DFT results

Formula, Symmetry, System, Method, Remark, Result
fully strained Si on Si0.75Ge0.25(001), -, Si atom (bonded to 1 H at 1.70 Å and 4 Si at 2.35 to 2.54 Å; bonded to the added H; 0.9 Å into the Si from the interface) at interstitial H (charge -1; 1.9 Å into the Si from the interface) in a stack, r2SCAN ΔSCF on HSE06 geometries, atoms' shifts narrowly missed their lab check; one small model of the interface; the frozen core made Si's shifts 12% too large in test molecules; includes this model's interface dipole, Si 2p BE shift (reference: mean line position inside defect-free Si0.75Ge0.25) -0.42 eV
4H-SiC slab with SiO2-covered polar surfaces, -, Si atom (bonded to 4 C at 1.74 to 1.90 Å; 2.8 Å from the defect's centre; 3.7 Å into the 4H-SiC from the interface at the Si face (0001) of 4H-SiC) at a Si vacancy (charge +1; spin moment 1 μB; 5.8 Å into the 4H-SiC from the interface at the Si face (0001) of 4H-SiC) in a stack, r2SCAN ΔSCF on HSE06 geometries, atoms' shifts narrowly missed their lab check; one small model of the interface; the mean of any spin-split line; atoms move off their sites; the frozen core made Si's shifts 12% too large in test molecules, defect-induced shift in the Si 2p binding energy of the same atom 0.50 eV
HfO2/SiO2/Si(001), -, "Si atom (bonded to 1 H at 1.60 Å, 2 O at 1.67 to 1.75 Å and 2 Si at 2.32 to 2.38 Å; bonded to the added H; 0.5 Å into the Si from the Si/SiO2 interface at the channel's upper face) at interstitial H (charge -1; 0.9 Å into the Si from the Si/SiO2 interface at the channel's upper face) in a stack", HSE06 ΔSCF, atoms' shifts narrowly missed their lab check; one small model of the interface; the frozen core made Si's shifts 12% too large in test molecules, Si 2p binding energy minus its mean over interior atoms of the silicon without the defect 0.61 eV
SiO2 on Si(110), -, Si atom (bonded to 1 O at 1.62 Å and 3 Si at 2.32 to 2.34 Å; bonded to the added O; 3.2 Å into the Si from the interface) at interstitial O (charge 0; 2.0 Å into the Si from the interface) in a stack, r2SCAN ΔSCF on HSE06 geometries, atoms' shifts narrowly missed their lab check; one small model of the interface; the frozen core made Si's shifts 12% too large in test molecules, defect-induced shift in the Si 2p binding energy of the same atom 0.73 eV
pseudomorphic Si0.5Ge0.5 on Si(001), -, Si atom (bonded to 3 Si at 2.35 to 2.48 Å; 2.1 Å from the defect's centre; 2.4 Å into the Si from the interface) at a Si vacancy (charge 0; 3.4 Å into the Si from the interface) in a stack, r2SCAN ΔSCF on HSE06 geometries, atoms' shifts narrowly missed their lab check; one small model of the interface; the frozen core made Si's shifts 12% too large in test molecules, defect-induced shift in the Si 2p binding energy of the same atom -0.12 eV
a-Al2O3/a-SiO2 stack, -, Si atom (bonded to 1 H at 1.48 Å and 3 O at 1.58 to 1.66 Å; bonded to the added H; 0.2 Å into the amorphous Al2O3 from the interface) at an O vacancy with added 2 H (charge 0; 0.8 Å into the amorphous Al2O3 from the interface) in a stack, r2SCAN ΔSCF on HSE06 geometries, atoms' shifts narrowly missed their lab check; one small model of the interface; the frozen core made Si's shifts 12% too large in test molecules; includes this model's interface dipole, Si 2p CLS vs. mean BE inside defect-free a-SiO2 -0.63 eV
ZrSiO4, I41/amd, "La on Zr's site next to a vacancy of O, charge -1, atom: Si with 3 O at 1.67 to 1.69 Å, 1.5 Å from the defect", r2SCAN ΔSCF, such values missed their lab check; the frozen core may make Si's shifts 10 to 20% too large, binding-energy shift of the Si 2p photoemission peak from its position in the defect-free material -1.57 eV; Si 2p initial-state CLS vs. defect-free bulk -0.94 eV; ΔEB(Si 2p) due to final-state effects (vs. the pristine host) -0.63 eV
cubic yttrium sesquioxide, Ia-3, "Si-N pair (Si_Y–N_O), charge -2, on the Y site with 6 O at 2.25 to 2.33 Å, atom: Si with 1 N at 1.72 Å, 2 O at 1.73 to 1.75 Å and 3 Y at 2.88 to 3.00 Å, part of the defect", PBEsol ΔSCF on r2SCAN geometries, such values missed their lab check; the frozen core may make Si's shifts 10 to 20% too large, Si 2p binding energy minus that of silicon substituting for yttrium in charge state +1 -2.64 eV